First-principles data

Within r2SCAN+rVV10, C8H5CoKO5 [C2/c] is found to have an atomic volume of 10.7 Å³/atom.
Within r2SCAN meta-GGA, Al₄Pt₄Y₃ [Immm] (remark: metallic, and in good metals electrons carry most of the heat) is found to have a B/G ratio of 3.65, a P-wave velocity V_P of 4.33 km/s, a shear wave velocity of 1.94 km/s, an average sound velocity of 2.19 km/s, a Θ_D of 245 K and a minimum lattice contribution to the thermal conductivity of 0.64 W/m-K.
KBe₂BO₃F₂ [R-3c] was studied in r2SCAN meta-GGA, where its second-order elastic constant C11 equals 240 GPa, its second-order elastic constant C12 equals 65.5 GPa, its second-order elastic constant C13 equals 19.3 GPa, its second-order elastic constant C33 equals 28.5 GPa, its second-order elastic constant C44 equals 21.9 GPa and its second-order elastic constant C14 equals -6.6 GPa.
BiCaTlI₆ [P312] was studied in r2SCAN+rVV10, where its number of electrons in occupied 5p states per I atom equals 5.4 and its occupied I 5p band center relative to the valence band maximum equals -1.41 eV.
Al₉Pt₃Ca₂ [C2/c] was studied in r2SCAN meta-GGA, where its avg. Bader charge (Ca) equals 1.27 e, its avg. Bader charge (Pt) equals -4.60 e and its avg. Bader charge (Al) equals 1.25 e.
Y2Ni3ZnSi4 [P-4m2] was studied in r2SCAN meta-GGA (remark: metallic, and in good metals electrons carry most of the heat), where its B/G ratio equals 1.82, its P-wave velocity V_P equals 6.40 km/s, its shear wave velocity equals 3.61 km/s, its average sound velocity equals 4.01 km/s, its Θ_D equals 483 K and its minimum lattice contribution to the thermal conductivity equals 1.2 W/m-K.
Within r2SCAN meta-GGA, TaSr₂Na₃O₆ [C2/m] is found to have a principal component of the electric field gradient at the strontium site of 8.29 ×10²¹ V/m², an EFG asymmetry parameter η at the Sr site of 0.33, a Sr quadrupolar coupling magnitude of 61.1 MHz, a highest-frequency Sr NQR line of 10.1 MHz, a principal component of the electric field gradient at the tantalum site of -3.54 ×10²¹ V/m² and an EFG asymmetry parameter η at the Ta site of 0.22.
BiCdCa₂P [Cmc2₁] was studied in r2SCAN+rVV10, where its calculated minimum direct band gap with spin-orbit coupling equals 0.56 eV.
Within r2SCAN+rVV10, Bi₂Se₂S [Immm] is found to have an avg. Bader charge (Bi) of 1.23 e, an avg. Bader charge (Se) of -0.75 e and an avg. Bader charge (S) of -0.96 e.
MgGa2Te3Se [P1] was studied in r2SCAN+rVV10, where its Bader volume averaged over Mg sites equals 7.5 Å3, its Bader volume averaged over Ga sites equals 17.2 Å3, its Bader volume averaged over Te sites equals 44.1 Å3 and its Bader volume averaged over Se sites equals 37.1 Å3.
Within r2SCAN+U, NiK₄O₄ [P4₂/nmc] is found to have a total magnetic moment per atom of 0.00 Bohr magnetons per atom.
Within r2SCAN meta-GGA, Lu2RuRh [Fm-3m] is found to have an interband imaginary permittivity ε″ at 3 eV of 7.5 and an interband imaginary permittivity ε″ at 5 eV of 15.
Within r2SCAN meta-GGA, Cu₃Sr₅ [I4/mcm] is found to have a Bader volume averaged over Sr sites of 26.3 Å3 and a Bader volume averaged over Cu sites of 42.9 Å3.
Within r2SCAN+SOC, C₁₂H₁₉NNiSi [P-1] is found to have a spin splitting ΔE_VB of 0.00 meV, a spin-splitting parameter α of the valence band of 0.00 eV Å, a spin splitting of the conduction band of 0.00 meV and a conduction-band spin-splitting coefficient α of 0.00 eV Å.
Re₂Ba₃LiO₉ [P-3m1] was studied in r2SCAN meta-GGA, where its NN Re–O separation equals 1.88 Å, its NN Li–O separation equals 2.18 Å and its NN Ba–O separation equals 2.83 Å.
Within r2SCAN meta-GGA, Ru₄Zr₃Y [R-3m] is found to have a G of 78.6 GPa, a Young's modulus (Y) of 204 GPa, a Poisson ratio of 0.30, a volumetric mass density of 8.91 g/cm³, a bulk modulus under hydrostatic loading of 170 GPa and an A_U of 0.54.
AgMn₆P₇O₂₄ [P2₁/m] was studied in r2SCAN+U, where its electron effective mass m* equals 1.20 m₀.
Within r2SCAN meta-GGA, CoAu3Zn4 [P4/mmm] is found to have an atomic volume of 14.8 Å³/atom.
C6H16N2O6P2Pb [C2/c] was studied in r2SCAN+rVV10 shifted to the HSE06 gap, where its E_onset (direct absorption, α = 1/μm) equals 5.45 eV, its calculated energy difference ΔE (absorption onset minus band gap) equals 0.33 eV, its E_onset (direct absorption, α = 10/μm) equals 5.83 eV, its α_dir(589 nm) equals 0.00 per μm and its ideal solar conversion efficiency of a 0.5 micron thick PV cell without phonon-assisted absorption equals 0.0 %.
Within r2SCAN meta-GGA, AlSc₂YS₆ [R3] is found to have an incompressibility of 88 GPa.
Ir₈Fe [I4/mmm] was studied in r2SCAN meta-GGA, where its total magnetic moment per atom equals 0.20 Bohr magnetons per atom.
Within HSE06 hybrid DFT, C₁₈H₂₄Br₄I₂S₈ [C2/m] is found to have a calculated band gap of 0.90 eV.
Within r2SCAN meta-GGA, CuRhCa₂N [P4/mmm] is found to have a ρλ along the worst axis of 39.5 ×10⁻¹⁶ Ω m².
Ca2HoTaO6 [P21/c] was studied in r2SCAN meta-GGA, where its number of electrons in occupied 5d states per Ho atom equals 1.3, its occupied Ho 5d band center relative to the valence band maximum equals -2.31 eV, its number of electrons in occupied 5d states per Ta atom equals 2.3, its occupied Ta 5d band center relative to the valence band maximum equals -3.17 eV, its number of electrons in occupied 2p states per O atom equals 5.1 and its occupied O 2p band center relative to the valence band maximum equals -1.60 eV.
BiGaBa₂Sb [Pmmn] was studied in r2SCAN+rVV10, where its absorption cross section per particle volume (C_abs/V) for a small sphere immersed in water, 400 to 700 nm equals 15 μm²/μm³ and its absorption cross section per particle volume (C_abs/V) for a small sphere immersed in water, 700 to 1350 nm equals 6.5 μm²/μm³.
Within r2SCAN meta-GGA, In6Sn [R-3] is found to have a principal component of the electric field gradient at the indium site of -6.56 ×10²¹ V/m², an EFG asymmetry parameter η at the In site of 0.21, an In quadrupolar coupling magnitude of 122 MHz, a highest-frequency In NQR line of 20.3 MHz, a principal component of the electric field gradient at the tin site of -5.10 ×10²¹ V/m² and an EFG asymmetry parameter η at the Sn site of 0.00.
Within HSE06 hybrid DFT, KNaCmNbO5 [P4/nmm] is found to have a calculated direct band gap of 4.19 eV and a calculated E_gap with SO coupling of 3.91 eV.
Fe₂TlSe₂ [Cmcm] was studied in HSE06 hybrid DFT, where its calculated band gap equals 1.01 eV.
Ag₂Mg₇Sr₃ [R-3m] was studied in r2SCAN meta-GGA, where its calculated band gap equals 0.00 eV.
La2Mg15Al2 [R-3m] was studied in r2SCAN meta-GGA, where its La-5d N(E_F) per eV per La atom equals 0.70, its La-4f N(E_F) per eV per La atom equals 0.10 and its Al-3p N(E_F) per eV per Al atom equals 0.28.
SnIn₂CoO₆ [R3] was studied in r2SCAN+U, where its number of electrons in occupied 3d states per Co atom equals 7.2, its occupied Co 3d band center relative to the valence band maximum equals -2.33 eV, its number of electrons in occupied 5s states per In atom equals 0.6, its occupied In 5s band center relative to the valence band maximum equals -5.33 eV, its number of electrons in occupied 5p states per In atom equals 0.7 and its occupied In 5p band center relative to the valence band maximum equals -3.66 eV.
Na2LiPt2O6 [C2/m] was studied in r2SCAN meta-GGA, where its magnetic moment at the Pt site equals 0.16 μ_B.